We ran BEEF-vdW on FeTiBa2O6 (Fm-3m) and found that its volume per atom is 13.0 Å^3/atom.

We ran r2SCAN meta-GGA on In2Ga3P2As3 (R3m) and found that its softest optical mode frequency at q = 0 (negative if unstable) is 39.59 cm-1, its orientation-averaged phonon thermal conductivity at 300 K is 18.70 W m⁻¹ K⁻¹, its lattice thermal conductivity perpendicular to the c axis at 300 K is 21.44 W m⁻¹ K⁻¹ and its direction-averaged lattice contribution to the thermal conductivity at 300 K with every element isotopically pure is 18.91 W m⁻¹ K⁻¹.

When Mo2BSn (P63/mmc) is calculated with r2SCAN meta-GGA, the density is 8.897 g/cc, the ⟨dNN⟩ is 2.358 angstrom, the lattice parameter along the a axis is 3.217 angstrom, the lattice parameter c is 13.38 angstrom and the mean bond length between the Sn site and its 6 nearest neighbours is 2.875 angstrom.

When InSr3O (Pm-3m) is calculated with r2SCAN meta-GGA, the bulk elastic modulus is 43 GPa.

We ran HSE06 hybrid DFT on RhZnF6 (R-3) ((0001) in-plane biaxial strain of +0.8%) and found that its largest atomic spin magnetic moment is 0.796 μ_B.

We ran DFT-LDA on CrB4 (Immm) and found that its mean density of states in a window of roughly ±0.2 eV centred on EF is 0.112 states/eV per atom.

When Ba2NbO4 (I4/mmm) is calculated with HSE06 hybrid DFT, the volume per atom is 16.0 Å^3/atom.

We ran rigid-ion Morse (force field) on ordered Sn0.5Si0.5O2 (Cmmm) ((001) in-plane biaxial strain of -4.5%) and found that its strain-induced change in total energy is 67.77 meV per atom and its direction-averaged in-plane stress σip (positive for tension) is -25.02 GPa.

When Ca2CN2F2 (P-3m1) is calculated with HSE06 hybrid DFT, the theoretical Eg is 5.32 eV.

When Mg6SO3Se2 (P1) (+1% biaxial strain in the (100) plane) is calculated with DD-RSH-CAM, the theoretical Eg is 3.53 eV.

We ran vdW-DF2 on ZnHfTi2 (I4/mmm) (lattice parameters set to Ti2NbZn values) and found that its theoretical Eg is 0.00 eV.

When Al4Cu2Ni (I4/mmm) is calculated with MACE-MPA-0 (machine-learned potential), the bulk elastic modulus is 122 GPa.

When GaPt2Zr2Sb (I-42d) is calculated with r2SCAN meta-GGA (remark: doubtful), the static dielectric constant κ is 20.2.

We ran HSE12s on Al2NbTi5C4 (P3m1) and found that its theoretical Eg is 0.00 eV.

When In6As5Sb (Pmm2) is calculated with PET-OMat-S+D3(BJ) (machine-learned potential), the Hill-averaged shear modulus GH is 23.25 GPa, the Hill-averaged Young's modulus is 60.52 GPa, the Hill-averaged Poisson ratio is 0.302, the Vickers hardness (empirical model) is 3.510 GPa, the longitudinal wave velocity of the polycrystalline aggregate is 3.845 km s⁻¹ and the polycrystalline transverse sound velocity is 2.049 km s⁻¹.

We ran r²SCAN+rVV10 on SnNiIn (F-43m) and found that its volume per atom is 19.4 Å^3/atom.

We ran HSE06 hybrid DFT on ZrTaAlC (P-6m2) (remark: doubtful: it includes the strain energy of another functional's geometry) and found that its structural energy difference relative to the P63mc form is 10.28 meV per atom.

When Pd2RuFeTi8 (I4/mmm) is calculated with PBEsol+DMFT, the largest long-lived d-shell local moment in the paramagnetic state is 0.210 μ_B, the instantaneous d-shell moment (maximum over sites) is 1.731 μ_B and the ratio of the quasiparticle effective mass to the band mass is 1.192.

When Bi2AgK2Rb3 (R-3m) is calculated with DFT (PBEsol), the bulk elastic modulus is 14 GPa.

When GaAg2BSeS3 (P1) is calculated with HSE06 hybrid DFT (remark: doubtful), the direction-averaged hole mass mh (harmonic mean) is 0.768 m_e.

When VHf2SSe5 (P3m1) is calculated with DFT (PBEsol), the mean density of states in a window of roughly ±0.2 eV centred on EF is 0.266 states/eV per atom, the spin polarisation in the vicinity of the Fermi level is 71.28 % and the largest atomic spin magnetic moment is 1.563 μ_B.

When SnZrHf2Se8 (P3m1) is calculated with DFT-LDA (remark: doubtful: the gap is so narrow that the bands may be inverted), the direction-averaged hole mass mh (harmonic mean) is 0.254 m_e.

We ran r2SCAN meta-GGA on D03 AlFe3 ((001) in-plane biaxial strain of -1%) and found that its density is 6.580 g/cc, its ⟨dNN⟩ is 2.518 angstrom, its smallest first-neighbour distance of iron is 2.518 angstrom, its distance from Fe to its farthest first-shell neighbor is 2.518 angstrom and its (001) out-of-plane strain is 3.303 %. In the lab, unstrained AlFe3 (Fm-3m) shows a density of 6.7 g/cm³.

We ran r²SCAN+rVV10 on Ir2Mn (Cmmm) and found that its mean density of states in a window of roughly ±0.2 eV centred on EF is 0.912 states/eV per atom, its spin polarisation in the vicinity of the Fermi level is 55.67 % and its largest atomic spin magnetic moment is 3.411 μ_B.